Computed values

Task: estimate the r2SCAN meta-GGA result for an O atom (bonded to 1 In and 2 Ga at 1.83 to 2.23 Å) in InGaZnO$_4$ quenched into the amorphous state at 3 K ps⁻¹ (quenched, defect-free, sample ID 2) (remark: such values missed their lab check; a learned potential made the glass).
Answer: C_Q(¹⁷O) 4.30 MHz and EFG asymmetry parameter η 0.70